Task: estimate the DD-RSH-CAM result for the Hf_Cd defect in zincblende cadmium(II) telluride in F-43m (remark: spin-orbit coupling matters here, and is left out; less sure for a partly filled d or f shell).
Answer: (2+/+) charge transition level above the VBM 1.33 eV, (2+/+) charge transition level below the CBM 0.63 eV, (+/0) charge transition level above the VBM 1.92 eV and (+/0) charge transition level below the CBM 0.04 eV

Task: estimate the DD-r2SCAN result for Sn_Ga-V_Zn in indium gallium zinc oxide (InGaZnO4) in P2/m (ordered cations, spin moment of 1 μB in the 0 charge state and 0 μB in the -1 charge state) (remark: one charge is never the lowest (negative U)).
Answer: (0/-) charge transition level above the VBM 1.53 eV and (0/-) charge transition level below the CBM 2.55 eV

Q: What does DD-RSH-CAM give for the Au_B defect in cubic boron monoarsenide (remark: spin-orbit coupling matters here, and is left out; less sure for a partly filled d or f shell)?
A: The (+/0) charge transition level above the VBM is 0.43 eV, the (+/0) charge transition level below the CBM is 1.36 eV, the (0/-) charge transition level above the VBM is 0.97 eV and the (0/-) charge transition level below the CBM is 0.82 eV.

Q: What does PBEsol on r2SCAN geometries give for an extra La atom in amorphous La2Si2O7 (mean over cells' lowest sites) (remark: not checked against measurements; a learned potential made the glass)?
A: The (3+/+) charge transition level above the VBM is 3.22 eV.

Q: What does G0W0 from r2SCAN + r2SCAN relaxation energies give for interstitial Au in MgAl2O4 spinel in Fd-3m (remark: a lower state may be missing; spin-orbit coupling matters here, and is left out; less sure for a partly filled d or f shell; a charge may not be stable; an unsure finite-size correction; the carriers may be the host's own; the host's gap may be too narrow; not converged with the cell's size; not checked against measurements)?
A: The (5+/4+) charge transition level above the VBM is 0.51 eV.

Task: estimate the DD-r2SCAN result for N_O-Zr_Al in alpha-aluminium oxide in R-3c (energetically preferred configuration in each charge state) (remark: its two charges lie on unlike sites or axes; not checked against measurements).
Answer: (0/-) charge transition level above the VBM 8.02 eV, shift per unit pressure of the (0/-1) defect level measured from the valence band edge, ET − EV 18 meV/GPa and d(EC − ET)/dp, 0/-1 level 32 meV/GPa

Q: What does r2SCAN with HSE06 band edges give for the Ru_Mg defect in magnesium zinc oxide (MgZnO2) in Pmc21 (atomically ordered alloy) (remark: less sure for a partly filled d or f shell; an unsure finite-size correction; the host's gap may be too narrow)?
A: The (3+/2+) charge transition level above the VBM is 0.48 eV and the (3+/2+) charge transition level below the CBM is 3.38 eV.

Q: What does DD-RSH-CAM give for Ce on Ge's site in diamond-cubic Ge in Fd-3m (remark: an unsure finite-size correction; spin-orbit coupling matters here, and is left out; less sure for a partly filled d or f shell; a charge may not be stable; not converged with the cell's size; this method missed its lab check)?
A: The (+/0) charge transition level above the VBM is 0.02 eV, the (+/0) charge transition level below the CBM is 0.69 eV, the (0/-) charge transition level above the VBM is 0.21 eV and the (0/-) charge transition level below the CBM is 0.50 eV.

Task: estimate the rev-vdW-DF2 result for P substituting for Cl in an isolated β-ZrNCl monolayer (remark: such values missed their lab check).
Answer: (0/-) charge transition level above the VBM 1.78 eV, (0/-) charge transition level below the CBM 0.14 eV, (0/-1) charge transition level relative to the vacuum level -5.10 eV, (-/2-) charge transition level above the VBM 2.16 eV, (-/2-) charge transition level below the CBM -0.25 eV and (-1/-2) charge transition level relative to the vacuum level -4.72 eV

Task: estimate the HSE result for the Ni_Ge defect in quartz-type germanium oxide (remark: less sure for a partly filled d or f shell; the host's gap may be too narrow; this method missed its lab check).
Answer: (-/2-) charge transition level above the VBM 4.84 eV and (-/2-) charge transition level below the CBM 0.75 eV

Task: estimate the dielectric-dependent range-separated hybrid r2SCAN result for atomic fluorine adsorbed on suspended monolayer 2H-WSe2 subjected to 4% equibiaxial tension (remark: the same atoms are lower as another defect; such values missed their lab check).
Answer: (+/0) charge transition level above the VBM 0.60 eV, (+/0) charge transition level below the CBM 1.35 eV and (+1/0) charge transition level relative to the vacuum level -5.24 eV

Task: estimate the r²SCAN result for Ga_In-V_In in bixbyite indium sesquioxide in Ia-3 (on In bonded to 6 O at 2.19 Å on average and In bonded to 6 O at 2.19 Å on average, magnetization 2 μB per cell at charge +1 and 1 μB per cell at charge 0) (remark: the same atoms are lower as another defect; this method missed its lab check).
Answer: (+/0) charge transition level above the VBM 0.28 eV and (+/0) charge transition level below the CBM 1.39 eV

Q: What does DD-RSH-CAM give for the Nb_Ga defect in gallium aluminum phosphide (GaAl3P4) in P-43m (atomically ordered alloy) (remark: less sure for a partly filled d or f shell; a charge may not be stable)?
A: The (0/-) charge transition level above the VBM is 2.46 eV and the (0/-) charge transition level below the CBM is 0.00 eV.

Q: What does r2SCAN with HSE06 band edges give for the Y_Ti defect in cubic perovskite strontium titanium oxide (remark: less sure for a partly filled d or f shell; the host's gap is unsure; the carriers probably lie mostly on the host's atoms; this method missed its lab check)?
A: The (+/-) charge transition level above the VBM is 0.51 eV and the (+/-) charge transition level below the CBM is 2.83 eV.

Q: What does HSE give for the Ar_i defect in sphalerite zinc(II) selenide (remark: the carriers may be the host's own; a lower state may be missing; the host's gap may be too narrow; this method missed its lab check)?
A: The (2+/0) charge transition level above the VBM is 0.67 eV and the (2+/0) charge transition level below the CBM is 1.75 eV.

Q: What does DD-RSH-CAM give for the Br_N defect in scandium aluminum nitride (ScAl7N8) in Cm (ordered compound, not a random alloy, Wyckoff site 2a, 4 × Al at d_avg = 1.94 Å)?
A: The (2+/0) charge transition level above the VBM is 5.60 eV and the (2+/0) charge transition level below the CBM is 0.40 eV.

Task: estimate the HSE result for the Rh_Ca defect in cubic calcium difluoride (remark: less sure for a partly filled d or f shell; the host's gap may be too narrow).
Answer: (2+/+) charge transition level above the VBM 1.88 eV, (2+/+) charge transition level below the CBM 7.56 eV, (+/0) charge transition level above the VBM 3.44 eV, (+/0) charge transition level below the CBM 6.00 eV, (0/-) charge transition level above the VBM 6.22 eV and (0/-) charge transition level below the CBM 3.22 eV

Task: estimate the HISS result for the Zr_i defect in monoclinic zirconium oxide (N↑ − N↓ equivalent to 0 μB at q = 0 and 1 μB at q = -1, higher-lying local minimum at q = 0) (remark: this method missed its lab check).
Answer: (0/-) charge transition level above the VBM 5.54 eV and (0/-) charge transition level below the CBM 0.60 eV

Task: estimate the HISS result for Mg_Al-H_i in wurtzite aluminium nitride in P63mc (spin-polarized, total moment 1 μB at charge state -1 and 0 μB at charge state -2) (remark: one charge is never the lowest (negative U); the pair isn't bound at some charges; this method missed its lab check).
Answer: (-/2-) charge transition level above the VBM 3.29 eV and (-/2-) charge transition level below the CBM 3.33 eV

Q: What does HISS give for As_Si-Cl_i in diamond cubic elemental silicon in Fd-3m (N↑ − N↓ equivalent to 1 μB at q = +1 and 0 μB at q = 0, higher-lying local minimum at q = +1) (remark: it has rearranged away from the named sites; one charge is never the lowest (negative U); this method missed its lab check)?
A: The (+/0) charge transition level above the VBM is 0.37 eV and the (+/0) charge transition level below the CBM is 1.05 eV.

Task: estimate the HISS result for the N_B defect in boron nitride (BN) in F-43m (spin-polarized, total moment 0 μB at charge state 0 and 1 μB at charge state -1) (remark: this method missed its lab check).
Answer: (0/-) charge transition level above the VBM 5.41 eV and (0/-) charge transition level below the CBM 1.24 eV

Q: What does DD-RSH-CAM give for the Au_Mg defect in rutile magnesium difluoride (remark: spin-orbit coupling matters here, and is left out; less sure for a partly filled d or f shell; the host's gap may be too wide; this method missed its lab check)?
A: The (+/0) charge transition level above the VBM is 5.82 eV, the (+/0) charge transition level below the CBM is 8.40 eV, the (0/-) charge transition level above the VBM is 8.42 eV, the (0/-) charge transition level below the CBM is 5.79 eV, the (-/3-) charge transition level above the VBM is 12.15 eV and the (-/3-) charge transition level below the CBM is 2.06 eV.

Q: What does DD-RSH-CAM give for the Ta_Hf defect in hafnium zirconate (HfZrO4) in P21 (atomically ordered alloy) (remark: spin-orbit coupling matters here, and is left out; less sure for a partly filled d or f shell; an unsure finite-size correction; the carriers may be the host's own; a charge may not be stable; this method missed its lab check)?
A: The (4-/5-) charge transition level above the VBM is 6.17 eV and the (4-/5-) charge transition level below the CBM is 0.55 eV.

Task: estimate the r2SCAN with HSE06 band edges result for Cd on Ti's site in tetragonal PbTiO3 in P4mm (remark: the host's gap is unsure; the carriers probably lie mostly on the host's atoms).
Answer: (0/2-) charge transition level above the VBM 0.30 eV and (0/2-) charge transition level below the CBM 2.75 eV

Q: What does r²SCAN give for an extra Tl atom in porous organosilicate dielectric (SiCOH) with 2 CH3 : 3 Si (averaged over the lowest-energy site in each cell) (remark: not checked against measurements; the glass is a bond-switching model)?
A: The (+/0) charge transition level above the VBM is 4.36 eV.

Q: What does G0W0 from r2SCAN + r2SCAN relaxation energies give for the Sc_Nb defect in ferroelectric LN in R3c (remark: less sure for a partly filled d or f shell; the host's gap is unsure; not converged with the cell's size; not checked against measurements)?
A: The (2+/+) charge transition level above the VBM is 1.42 eV.

Task: estimate the HSE result for Y on Si's site in β-Si3N4 in P63/m (remark: the carriers may be the host's own; a charge may not be stable; the host's gap may be too narrow; not checked against measurements).
Answer: (-/3-) charge transition level above the VBM 5.63 eV and (-/3-) charge transition level below the CBM 0.14 eV

Q: What does r2SCAN with HSE06 band edges + a polaron self-interaction correction give for Be on La's site in rhombohedral LaAlO3 in R-3c (remark: r2SCAN misplaces the host's 4f levels; the host's gap may be too narrow; the carriers probably lie mostly on the host's atoms; this method missed its lab check)?
A: The (0/-) charge transition level above the VBM is 0.91 eV and the (0/-) charge transition level below the CBM is 4.41 eV.

Task: estimate the HSE result for Mg on Si's site next to interstitial H in 4H-SiC in P63mc (on the quasi-cubic site of Si, net spin 1 μB at charge 0 and 0 μB at charge -1).
Answer: (0/-) charge transition level above the VBM 0.65 eV and (0/-) charge transition level below the CBM 2.49 eV

Task: estimate the HSE result for an adatom of Pt on free-standing monolayer GaSe (remark: the same atoms are lower as another defect; a charge is only barely stable; such values missed their lab check).
Answer: (+/0) charge transition level above the VBM 0.11 eV, (+/0) charge transition level below the CBM 2.74 eV and (+1/0) charge transition level relative to the vacuum level -6.21 eV

Q: What does HSE give for Be_C-Si_C in carbon (C) in Fd-3m (energetically preferred configuration in each charge state)?
A: The (0/-) charge transition level above the VBM is 3.88 eV, the shift per unit pressure of the (0/-1) defect level measured from the valence band edge, ET − EV is 17 meV/GPa and the d(EC − ET)/dp, 0/-1 level is -11 meV/GPa.

Task: estimate the HSE06 on r2SCAN geometries result for an Au atom dissolved interstitially in amorphous SiO2 (averaged over the lowest-energy site in each cell) (remark: not checked against measurements; a learned potential made the glass; charge or spin leaves the guest in some cells; an electronic state is unsure; this method may prefer other sites; inside a band).
Answer: (3+/2+) charge transition level above the VBM -0.67 eV